Simulation summary

FeOF (space group #14) was studied in r²SCAN+U, where its mean atoms-in-molecules (AIM) basin volume for Fe equals 7.8 Å³, its mean atoms-in-molecules (AIM) basin volume for O equals 12.7 Å³ and its mean atoms-in-molecules (AIM) basin volume for F equals 12.4 Å³. Within r²SCAN, Ru$_2$B$_3$ (space group #194) is found to have an unscreened intraband plasma energy of 4.91 eV, a minimum principal-axis bare plasma energy ħω_p,min of 4.31 eV, a solar absorptance α$_s$ (opaque) of 52 %, a daylight transmission at 10 nm thickness of 34 %, an energy width ΔE of the hyperbolic window of 0.00 eV and an average interband dielectric loss factor ε″ over the 800–2500 nm band of 13. Within r²SCAN, Y$_3$GeO$_7$ (space group #20) is found to have a J$_s$ of 0.084 T. Sm4Ge3S12 (space group R3c) was studied in r²SCAN, where its m*$_{DOS}$ (electrons) equals 7.4 m_e, its effective density of states for electrons at T = 300 K equals 5e+20 cm⁻³, its energy separation to the next conduction band equals 0.00 eV, its effective hole mass equals 1.8 m_e, its hole density-of-states effective mass equals 3.2 m_e and its effective density of states in the valence band at 300 K equals 1.4e+20 cm⁻³. CaPt$_2$O$_6$ (space group #162) was studied in r²SCAN, where its incompressibility equals 108 GPa. Within r²SCAN, Sr2CuZn4Ga3 (space group P-4m2) is found to have an electric field gradient (EFG) V$_{zz}$ at strontium nuclei of 1.37 ×10²¹ V/m², an asymmetry parameter of the electric field gradient at Sr of 0.77, an abs(C$_Q$) for Sr of 10.1 MHz, a highest zero-field quadrupole resonance frequency of the Sr nuclei of 1.60 MHz, an electric field gradient (EFG) V$_{zz}$ at copper nuclei of 3.92 ×10²¹ V/m² and an asymmetry parameter of the electric field gradient at Cu of 0.00. C14 TiZn2 (space group P63/mmc) was studied in r²SCAN, where its J$_s$ equals 0.36 T and its P(E$_F$) equals -5 %. Within r²SCAN, LaRuGeSi$_2$ (space group #107) is found to have an average interband dielectric loss factor ε″ over the 800–2500 nm band of 29.